First-principles data

At the r2SCAN+rVV10 level, RbBC8 (space group P-62m, #189) shows a mass per unit volume of 2.31 g/cc, an energy relative to the most stable decomposition products of 20 meV per atom and a cohesive energy (E_coh) of 6.97 eV atom⁻¹.